Simulation summary

InAlP₂ (P-4m2) at a substitutional Zn doping level of 1.4×10²¹/cm³ (12.5% of In positions), chemically ordered alloy, periodic neutral impurities, r2SCAN lattice of the undoped host, spin-orbit coupling neglected
functional: LAK on r²SCAN geometries
remark: not checked against measurements
free holes per dopant: 1

magnesium atom replacing iridium at the Σ3 [11̄0](111) symmetric tilt grain boundary in IrAl of CsCl type, solute at the most compressed Ir site of the GB, 1 atom per 0.62 nm²
functional: r2SCAN
remark: not checked against measurements
ΔE_seg from a substitutional site in bulk IrAl (negative = attractive): -0.54 eV

Si0.5Ge0.5(100)-(2×1), with one H on each dimer atom, etch step (*Ge)2(*SiH)Ge• + CF3I(g) → (*Ge)2(*SiH)GeI + CF3(g) (the dangling bond taking I from CF3I), 1.22 nm² cell
functional: rev-vdW-DF2//r²SCAN+rVV10
remark: r2SCAN+rVV10 missed its lab check on barriers; no saddle was found; one random arrangement of the alloy; semilocal DFT tends to lower or remove radicals' barriers; the barrier from the intact adsorbed state is unknown
overall activation barrier including desorption (largest uphill energy difference from any state to a later one): 0.15 eV

Ru(EtCp)2 adsorbed on Al-terminated RuAl(100) precovered with 6.2 CH3 per nm², surface cell area 1.61 nm²
functional: rev-vdW-DF2
net charge of the adsorbed species by Bader analysis: -0.02 e
ΔΦ (after minus before adsorption): -0.79 eV
largest harmonic frequency of the adsorbed species: 3193 cm^-1

aqueous-phase splitting of the Ga(OH)₂(H₂O)-OIn(OH)₂(H₂O) cluster at its Ga-O linkage by H₃PO₄ (model for IGZO, ITO and other In, Ga, Zn or Sn oxides), 3 additional explicit water molecules, 1 M etchant, pathway in which the metal first binds the incoming group
functional: ωB97M-V/C-PCM//B3LYP-D4
remark: this method missed its lab check; includes the metal's uptake of water; the metal may hold too few waters; forms with a further bridge, which can be much lower, were left out
relative Gibbs energy of the pre-reactive complex (25 °C, separated reactants as zero): -94.0 kJ mol⁻¹
Gibbs free energy of the first transition state (Ga-O bond formation and H transfer) relative to the separated reactants at 25 °C: -83.3 kJ mol⁻¹
relative free energy of the pre-cleavage intermediate carrying a new non-aqua ligand on the metal (25 °C, sum of isolated reactants set to zero): -107.8 kJ mol⁻¹
Gibbs free energy of TS2 (Ga–O bond cleavage) relative to the separated reactants at 25 °C: -69.3 kJ mol⁻¹
ΔG(separated reactants → product complex) at 25 °C: -87.6 kJ mol⁻¹

amorphous Ga-Zn-O with Ga:Zn = 1:2, O atom (bonded to 1 Ga and 3 Zn; 3.67 Å from the defect) at interstitial H (charge -1; as a hydroxyl; nearest metals Zn at 2.4 Å, Zn at 2.5 Å, Zn at 2.6 Å, Zn at 2.6 Å and Ga at 3.2 Å)
functional: r2SCAN
remark: not checked against measurements; a learned potential made the glass; metals trap two of the electrons, and in HSE06 such forms are almost never as stable as charge +1; includes a lasting rearrangement of the glass; without the cell's charged background, about 0.2 eV higher per unit of positive charge; with the core hole its sign may differ
initial-state O 1s core-level binding energy shift relative to the O average in the defect-free film: 0.44 eV
initial-state O 1s core-level shift (CLS) from the same atom's binding energy in the pristine structure: -0.22 eV

HfZrO4 (Pc), N on O's site next to Sc on Hf's site, polar orthorhombic phase, Hf and Zr in alternate (001) planes, charge +1, spin 1/2, on the O site with 2 Hf and 1 Zr at a mean 2.11 Å, about C1 symmetry, nucleus: Sc with 6 O at 2.00 to 2.27 Å and 1 N at 2.08 Å, part of the defect, 2.08 Å from the atom with the most spin
functional: PBEsol on HSE06 geometries
Voronoi spin population of the atom: 0.004 electrons

InF3(01-12), reaction In* + 3 F* + THF(g) → In vacancy + InF3(THF)(g) at a top In atom (originally bonded to 6 F), 1.17 nm² cell
functional: HSE06-D3(BJ)//r²SCAN+rVV10
remark: not checked against measurements
overall reaction energy per removed atom: 3.57 eV

amorphous mixed oxide of indium, gallium and zinc in the atomic proportions 5:1:6, O atom (bonded to 4 Zn; 2.86 Å from the defect) at interstitial H (charge -1; as H on metal; nearest metals Zn at 1.6 Å, In at 2.6 Å, Zn at 2.7 Å, Ga at 3.1 Å and Zn at 3.1 Å)
functional: r2SCAN
remark: not checked against measurements; a learned potential made the glass; usually not the lowest form at this charge; includes a lasting rearrangement of the glass; without the cell's charged background, about 0.2 eV higher per unit of positive charge; with the core hole its sign may differ
initial-state O 1s core-level binding energy shift relative to the O average in the defect-free film: 0.08 eV
initial-state O 1s core-level shift (CLS) from the same atom's binding energy in the pristine structure: 0.13 eV

Si₃Ge (P-4m2) with a substitutional O concentration of 7.5×10²⁰/cm³ (6.25% of Ge lattice sites), ordered alloy, periodic array of neutral dopants, at the undoped r2SCAN lattice, site symmetry mm2, no spin-orbit coupling
functional: LAK on r²SCAN geometries
remark: not checked against measurements; one dopant per cell can't show mixed charge states
ratio of free-carrier concentration in the host bands to dopant concentration: 0.00

AlSb (F-43m), recoiling Al atom, bonded to 4 Sb, 144-atom cell at 0 K, kicked about 3° off [110], 38° from pointing at a bonded neighbour, on a line that passes 0.2 Å from the Al atom 4.4 Å ahead, one trajectory after a recoil of 11.9 eV
functional: r²SCAN molecular dynamics
ΔE_pot at 406.05 fs (relative to the pristine crystal): 7.80 eV
ΔE_pot at 610.58 fs (relative to the pristine crystal): 7.51 eV
ΔE_pot at 914.6 fs (relative to the pristine crystal): 5.05 eV
ΔE_pot at 1367.49 fs (relative to the pristine crystal): 5.32 eV

Si2H6 adsorbed on Si-terminated C54-TiSi2(111) precovered with 5.9 I per nm², 1.36 nm² cell
functional: r²SCAN+rVV10//rev-vdW-DF2
remark: the same calculation in rev-vdW-DF2 missed its lab check on clean surfaces; the layer has a lower arrangement that the search missed
E_ad (negative = bound): -0.33 eV

anatase TiO2 (I41/amd), Co on Ti's site, net spin 2 μB at charge +1 and 1 μB at charge 0
functional: HSE06
remark: the same atoms are lower as another defect; such values missed their lab check
effective phonon energy ħΩ in charge state +1, along the +1/0 configuration coordinate: 33 meV
reorganisation energy λ for q = 0, starting at the q = +1 equilibrium geometry: 1.13 eV
S (q = 0, from the q = +1 geometry): 22
effective phonon energy ħΩ in charge state 0, along the +1/0 configuration coordinate: 45 meV

AlN(101̄0), clean surface, band of the antisymmetric deformation of CH3 bonded to N (mixed with the umbrella of CH3 bonded to N; 17 modes per cell) at the reacting site after the step Hf(NMe2)4 → Hf(NMe2)3* + NMe2*, cell area 0.9 nm²
functional: r²SCAN+rVV10
remark: the product may have lower forms
harmonic wavenumber of the lowest mode in the band: 1435 cm^-1
harmonic vibrational frequency of the band's highest mode: 1516 cm^-1
harmonic frequency (E ⊥ surface): 1497 cm^-1
harmonic vibrational wavenumber for polarisation in the surface plane: 1474 cm^-1

reaction Al(acac)(CH₃)* → Al(acac)* + CH₃* on Rh(100), acac: acetylacetonate
functional: rev-vdW-DF2
remark: this method missed its lab check
activation energy (E_a) relative to the adsorbed reactant state: 0.72 eV

thermal atomic layer deposition of CoSi₂ on the Co/Si-terminated CoSi₂(110) surface using Co(iPr-amd)_2 followed by SiH₄, doses: 10 Pa for 2 s then 100 Pa for 10 s, with 5 s purges, iPr-amd: N,N'-diisopropylacetamidinate
functional: a mean-field microkinetic model on optB88-vdW//rev-vdW-DF2 (worse than guessing on published processes)
remark: this model missed its lab check; the precursor already loosens a ligand as it lands; the model has no sink for the precursor's carbon, so any that stays limits growth; no growth of CoSi2, with solid C favoured; that may be false, as this functional puts deposition too far uphill
net GPC (Co, 100 °C): 0.00 atoms/nm²
net GPC (Si, 100 °C): 0.00 atoms/nm²

reaction Cu(CH3C(O)CHC(CH2)O)(acac)* → Cu(acac)* + CH3C(O)CHC(CH2)O* on Al/Cu-terminated η2-CuAl(001) (axes b < c < a), acac: acetylacetonate
functional: optB88-vdW//rev-vdW-DF2
remark: this method puts whole depositions too far uphill
Δ_rE for separately adsorbed species: -0.84 eV

rutile tin dioxide (No. 136), Zn substituting for Sn, total magnetic moment 1 μB for q = -1 and 0 μB for q = -2
functional: DD-r²SCAN
remark: such values missed their lab check
reorganisation energy λ for q = -1, starting at the q = -2 equilibrium geometry: 1.07 eV
S (q = -1, from the q = -2 geometry): 33
effective phonon energy ħΩ in charge state -1, along the -1/-2 configuration coordinate: 27 meV
reorganisation energy λ for q = -2, starting at the q = -1 equilibrium geometry: 1.37 eV
S (q = -2, from the q = -1 geometry): 39
effective phonon energy ħΩ in charge state -2, along the -1/-2 configuration coordinate: 31 meV

hexagonal zinc oxide (No. 186), B4 structure, biaxial tension with ε_xx = ε_yy and σ_zz = 0, z ⊥ (112̄0)
functional: r2SCAN
ε_⊥ at biaxial strain ε_∥ = 15%: -7.2 %
ε_⊥ at biaxial strain ε_∥ = 16%: -7.7 %

cubic ordered In₀.₇₅Al₀.₂₅As (No. 215), Ir substituting for Al, atomically ordered alloy, each species in equilibrium with its pure elemental phase
functional: r²SCAN+rVV10 with HSE06 band edges
remark: not checked against measurements
defect formation enthalpy with the Fermi energy at midgap: 2.77 eV
energetically most favorable charge state, Fermi level halfway between VBM and CBM: 1 e

cubic zirconium nitride (No. 225), vacancy-mediated Pd diffusion, N sublattice, paired with V_N, rich limits at the elemental references or the onset of spontaneous vacancy formation, other compounds not considered
functional: optB86b-vdW on r²SCAN geometries
remark: the same calculation in r2SCAN missed its lab check; diffusion in real samples may be far faster
activation energy of diffusion with equilibrium vacancies, Zr-rich: 3.38 eV
activation energy of diffusion with equilibrium vacancies, N-rich: 6.20 eV

SiGe (F-43m) with Zn on 3.12% of the Ge sites (7.3×10²⁰ cm⁻³), ordered alloy, periodic array of neutral dopants, at the undoped r2SCAN lattice, no spin-orbit coupling
functional: HSE06 on r²SCAN geometries
remark: not checked against measurements
valence band edge shift due to doping (lowest split component): -0.679 eV
spectral weight of the lowest sublevel of the split valence band edge: 14 %
energy of the second-lowest VBM-derived level in the doped crystal relative to the undoped VBM: 0.300 eV
weight of the second-lowest split VBM level in the spectral function: 85 %

hexagonal Ta₂AlC (No. 194), diffusion of interstitial F, fast-diffusion direction, parallel to the (001) plane
functional: r²SCAN + harmonic transition-state theory
remark: not checked against measurements; one saddle of the network is mostly a move of host atoms, with an assumed prefactor
common logarithm of the diffusion constant in m² s⁻¹ at 100 °C: -27.4
common logarithm of the diffusion constant in m² s⁻¹ at 400 °C: -18.1
common logarithm of the diffusion constant in m² s⁻¹ at 800 °C: -13.7
diffusion activation energy Q (from the slope of the Arrhenius plot at 400 °C): 1.55 eV
log₁₀ of the diffusivity prefactor in m²/s at 400 °C: -6.4

aqueous cleavage of the Ge-Ge bond of GeH-Ge at a corner of a ten-atom cage cut from germanium and capped with H, as on a (111) face (a cluster model of germanium) by HF, 3 additional explicit H₂O, etchant at 1 mol L⁻¹, alternative pathway (direct, no adduct) rather than the lowest found
functional: LC-ωPBE-D3(BJ)/SMD//B3LYP-D4
remark: this method missed its lab check; rough, as a constrained structure stands in for a saddle; ωB97M-V's barriers for Ge and SiGe are far above those from measured etch rates
effective activation Gibbs energy at 25 °C (maximum rise above the lowest preceding minimum, reactants included): 207.5 kJ mol⁻¹